Computed values

According to DFT-PBEsol, TiNb9 (space group P4/mmm) has a near-Fermi-level density of states (DOS, window half-width ≈ 0.2 eV) of 1.612 states/eV per atom.
At the DFT-PBEsol level, Pd2CdIn5 (space group Amm2) shows a near-Fermi-level density of states (DOS, window half-width ≈ 0.2 eV) of 0.325 states/eV per atom.
According to v2-sregTM, Ti2CoPd (space group P4/mmm) has a near-Fermi-level density of states (DOS, window half-width ≈ 0.2 eV) of 1.176 states/eV per atom and a mean carrier speed at the Fermi energy of 2.205 10⁵ m/s.
According to DFT-r2SCAN, AgPd2Zn (space group Fm-3m) (same cell size and shape as MgPd2Zn) has a near-Fermi-level density of states (DOS, window half-width ≈ 0.2 eV) of 0.185 states/eV per atom and a mean carrier speed at the Fermi energy of 9.741 10⁵ m/s.
According to DFT-r2SCAN, Ti3Sn (space group Pm-3m) (-2.4% biaxial strain in the (110) plane) has a near-Fermi-level density of states (DOS, window half-width ≈ 0.2 eV) of 1.218 states/eV per atom, a strain energy per atom of 16.78 meV/atom and a mean in-plane stress σ_∥ (positive = tensile) of -6.335 GPa.
At the vdW-DF-C09 level, MgScRhPt (space group F-43m) shows a near-Fermi-level density of states (DOS, window half-width ≈ 0.2 eV) of 0.480 states/eV per atom and a mean carrier speed at the Fermi energy of 4.166 10⁵ m/s.
At the DFT-PBEsol level, ZrPd2Ga (space group Fm-3m) shows a near-Fermi-level density of states (DOS, window half-width ≈ 0.2 eV) of 0.652 states/eV per atom and a mean carrier speed at the Fermi energy of 4.058 10⁵ m/s.
At the revTPSS level, YTiH6 (space group Fm-3m) shows a near-Fermi-level density of states (DOS, window half-width ≈ 0.2 eV) of 0.662 states/eV per atom, a near-E_F spin polarization of 99.12 % and a maximum local spin moment of 0.697 Bohr magnetons.
According to DFT-PBEsol, CdHg4Se2Te3 (space group C2/m) has a near-Fermi-level density of states (DOS, window half-width ≈ 0.2 eV) of 0.493 states/eV per atom.
According to DFT-PBEsol, MnNiZn2 (space group I4/mmm) (at 3 GPa) has a near-Fermi-level density of states (DOS, window half-width ≈ 0.2 eV) of 0.414 states/eV per atom, a mean carrier speed at the Fermi energy of 4.586 10⁵ m/s, a near-E_F spin polarization of -36.17 %, an arithmetic mean of the Voigt and Reuss shear moduli of 62.81 GPa, a polycrystalline Young's modulus (Hill) of 166.6 GPa and an elastic constant C11 of 250.7 GPa.
At the DFT-PBEsol level, Sc5CN4 (space group I4/m) shows a near-Fermi-level density of states (DOS, window half-width ≈ 0.2 eV) of 0.306 states/eV per atom.
At the DFT (LDA) level, Ta3Co4Al (space group P4/mmm) shows a near-Fermi-level density of states (DOS, window half-width ≈ 0.2 eV) of 0.681 states/eV per atom.
At the optB86b-vdW level, Cr2MoVN4 (space group P-6m2) ((0001) in-plane biaxial strain of -1.5%) shows a near-Fermi-level density of states (DOS, window half-width ≈ 0.2 eV) of 0.498 states/eV per atom.
According to DFT-HSE06, UPtGe (space group P-62m) has a near-Fermi-level density of states (DOS, window half-width ≈ 0.2 eV) of 0.516 states/eV per atom, a near-E_F spin polarization of 29.85 % and a maximum local spin moment of 2.080 Bohr magnetons.
At the MS-B86bl level, RbKHgSb (space group P-6m2) shows a near-Fermi-level density of states (DOS, window half-width ≈ 0.2 eV) of 0.491 states/eV per atom.
According to DFT-r2SCAN, niobium monosulfide (NbS) (space group P-6m2) ((0001) in-plane biaxial strain of +2.25%) has a near-Fermi-level density of states (DOS, window half-width ≈ 0.2 eV) of 0.649 states/eV per atom, a mean carrier speed at the Fermi energy of 5.365 10⁵ m/s, a strain energy per atom of 15.76 meV/atom and a mean in-plane stress σ_∥ (positive = tensile) of 6.813 GPa.